| formula | system | theory | remark | reaction energy (from the separated reactants to the separated products) [eV] | reaction energy (from the separated reactants to the adsorbed products, before desorption) [eV] | desorption energy of the gaseous product [eV] |
|---|---|---|---|---|---|---|
| H-covered 3C-SiC(001)-2×1 | reaction NH2(g) + H* → NH3(g) (abstraction by a radical) at a surface Si atom, 1.52 nm² cell | HSE06-D3(BJ)//r2SCAN+rVV10 | not checked against measurements | -1.08 | -1.23 | 0.15 |